trigonal CuZnAs (0001) surface (P3̄m1), 7.2 Å thick film
functional: WC
electron work function: 5.11 eV

orthorhombic ZrTiGe₂O₈ (010) surface (Cmm2), 9.8 Å thick film
functional: DFT (LDA)
theoretical VBM–CBM gap: 1.12 eV